At the PBEsol+DMFT level, CuBi2PtO6 [R3, rhombohedral] shows a highest long-lived on-site d-electron moment in the paramagnetic (PM) phase of 0.906 Bohr magnetons and a maximum equal-time d-shell moment of 0.973 Bohr magnetons. At the PBEsol+DMFT level, In2MnZnF6 [Fm-3m, cubic] (-1% uniaxial deformation along [110]) shows a highest long-lived on-site d-electron moment in the paramagnetic (PM) phase of 4.904 Bohr magnetons and a maximum equal-time d-shell moment of 4.913 Bohr magnetons. According to PBEsol+DMFT, Fe2AlB2 [Cmmm, orthorhombic] (+1.2% uniaxial deformation along [100]) has a highest long-lived on-site d-electron moment in the paramagnetic (PM) phase of 0.736 Bohr magnetons, a maximum equal-time d-shell moment of 1.799 Bohr magnetons and a m*/m_band of 2.249. According to PBEsol+DMFT, Mg2ScMoO6 [C2/m, monoclinic] has a highest long-lived on-site d-electron moment in the paramagnetic (PM) phase of 0.864 Bohr magnetons and a maximum equal-time d-shell moment of 1.635 Bohr magnetons. According to PBEsol+DMFT, ZrCrAs [Pnma, orthorhombic] has a highest long-lived on-site d-electron moment in the paramagnetic (PM) phase of 2.278 Bohr magnetons and a maximum equal-time d-shell moment of 2.947 Bohr magnetons. At the PBEsol+DMFT level, CaRuCuSi2 [I-4m2, tetragonal] (-1% isotropic strain within the (001) plane) shows a highest long-lived on-site d-electron moment in the paramagnetic (PM) phase of 0.098 Bohr magnetons, a maximum equal-time d-shell moment of 1.401 Bohr magnetons and a m*/m_band of 1.077. At the PBEsol+DMFT level, MnFe2Ga3 [Cmmm, orthorhombic] shows a highest long-lived on-site d-electron moment in the paramagnetic (PM) phase of 2.655 Bohr magnetons and a maximum equal-time d-shell moment of 3.021 Bohr magnetons. According to PBEsol+DMFT, NiAgF4 [Cmmm, orthorhombic] has a highest long-lived on-site d-electron moment in the paramagnetic (PM) phase of 1.854 Bohr magnetons and a maximum equal-time d-shell moment of 1.896 Bohr magnetons. At the PBEsol+DMFT level, VCo [Pm-3m] shows a highest long-lived on-site d-electron moment in the paramagnetic (PM) phase of 0.746 Bohr magnetons, a maximum equal-time d-shell moment of 1.961 Bohr magnetons and a m*/m_band of 2.068. At the PBEsol+DMFT level, Ba2FeTaO6 (barium iron tantalate) [P4/mmm, tetragonal] (cell parameters taken from Sr2FeTaO6) shows a highest long-lived on-site d-electron moment in the paramagnetic (PM) phase of 4.565 Bohr magnetons and a maximum equal-time d-shell moment of 4.610 Bohr magnetons. According to PBEsol+DMFT, β-chromium heminitride [P-31m, trigonal] (+1% uniaxial deformation along [1-100]) has a highest long-lived on-site d-electron moment in the paramagnetic (PM) phase of 0.509 Bohr magnetons, a maximum equal-time d-shell moment of 2.082 Bohr magnetons and a m*/m_band of 1.569. At the PBEsol+DMFT level, Sc4TiMnNi6 [P-3m1, trigonal] shows a highest long-lived on-site d-electron moment in the paramagnetic (PM) phase of 3.036 Bohr magnetons and a maximum equal-time d-shell moment of 3.299 Bohr magnetons. According to PBEsol+DMFT, LiCrTe2 [R-3m, rhombohedral] has a highest long-lived on-site d-electron moment in the paramagnetic (PM) phase of 3.419 Bohr magnetons and a maximum equal-time d-shell moment of 3.611 Bohr magnetons. At the PBEsol+DMFT level, VMo2 [P-3m1] shows a highest long-lived on-site d-electron moment in the paramagnetic (PM) phase of 0.135 Bohr magnetons, a maximum equal-time d-shell moment of 1.850 Bohr magnetons and a m*/m_band of 1.159. According to PBEsol+DMFT, BaTaCoO6 [P312, trigonal] has a highest long-lived on-site d-electron moment in the paramagnetic (PM) phase of 1.898 Bohr magnetons and a maximum equal-time d-shell moment of 2.276 Bohr magnetons. At the PBEsol+DMFT level, PdB [Cmcm, orthorhombic] shows a highest long-lived on-site d-electron moment in the paramagnetic (PM) phase of 0.021 Bohr magnetons, a maximum equal-time d-shell moment of 0.857 Bohr magnetons and a m*/m_band of 1.038. At the PBEsol+DMFT level, Ca3Fe2O4Cl2 [I4/mmm, tetragonal] shows a highest long-lived on-site d-electron moment in the paramagnetic (PM) phase of 3.771 Bohr magnetons and a maximum equal-time d-shell moment of 3.813 Bohr magnetons. At the PBEsol+DMFT level, NaBa2Fe2N3 [C2/c] shows a highest long-lived on-site d-electron moment in the paramagnetic (PM) phase of 2.886 Bohr magnetons and a maximum equal-time d-shell moment of 3.095 Bohr magnetons. At the PBEsol+DMFT level, MoCo5 [Cmmm, orthorhombic] shows a highest long-lived on-site d-electron moment in the paramagnetic (PM) phase of 0.537 Bohr magnetons, a maximum equal-time d-shell moment of 1.778 Bohr magnetons and a m*/m_band of 1.801. According to PBEsol+DMFT, Fe4Co3MnB4 [Amm2, orthorhombic] has a highest long-lived on-site d-electron moment in the paramagnetic (PM) phase of 2.351 Bohr magnetons and a maximum equal-time d-shell moment of 2.862 Bohr magnetons. According to PBEsol+DMFT, TaCoSi [Cmcm, orthorhombic] has a highest long-lived on-site d-electron moment in the paramagnetic (PM) phase of 0.117 Bohr magnetons, a maximum equal-time d-shell moment of 1.386 Bohr magnetons and a m*/m_band of 1.180. At the PBEsol+DMFT level, Cr2CuN [Pmmn, orthorhombic] shows a highest long-lived on-site d-electron moment in the paramagnetic (PM) phase of 0.652 Bohr magnetons, a maximum equal-time d-shell moment of 2.157 Bohr magnetons and a m*/m_band of 1.587. At the PBEsol+DMFT level, WCrSi4C6 [P3m1, trigonal] shows a highest long-lived on-site d-electron moment in the paramagnetic (PM) phase of 1.576 Bohr magnetons and a maximum equal-time d-shell moment of 2.322 Bohr magnetons. At the PBEsol+DMFT level, PdAgCuSe4 [Imma, orthorhombic] shows a highest long-lived on-site d-electron moment in the paramagnetic (PM) phase of 0.008 Bohr magnetons, a maximum equal-time d-shell moment of 0.909 Bohr magnetons and a m*/m_band of 1.004.